Simulation summary

Task: estimate the r2SCAN meta-GGA result for La3AlGe (space group Pmc21).
Answer: modulus of rigidity 27 GPa and Young's modulus E 68 GPa

Q: What does r2SCAN meta-GGA give for Co (space group Fm-3m)?
A: The modulus of rigidity is 108 GPa and the Young's modulus E is 276 GPa.
Measurements on Co (Fm-3m) find a Young's modulus of 199.7 GPa (β (fcc), 298 K). Measurements on Co (ε, hexagonal, P63/mmc) find a shear modulus of 76 GPa.

Task: estimate the r2SCAN meta-GGA result for USc₅C₅ (space group C2/m).
Answer: modulus of rigidity 94 GPa and Young's modulus E 233 GPa

Q: What does r2SCAN meta-GGA give for ZnAlSbTe (space group R3m)?
A: The modulus of rigidity is 29 GPa and the Young's modulus E is 73 GPa.

Q: What does r2SCAN meta-GGA give for Ti₂CuGa (space group Fm-3m)?
A: The modulus of rigidity is 53 GPa and the Young's modulus E is 140 GPa.

Q: What does r2SCAN meta-GGA give for Ca₆N₃ClF₂ (space group P-3m1)?
A: The modulus of rigidity is 46 GPa and the Young's modulus E is 113 GPa.

Task: estimate the r2SCAN meta-GGA result for BaWN₃ (space group P2₁/c).
Answer: modulus of rigidity 34 GPa and Young's modulus E 87 GPa

Task: estimate the r2SCAN meta-GGA result for InS (space group Pnnm).
Answer: modulus of rigidity 19 GPa and Young's modulus E 47 GPa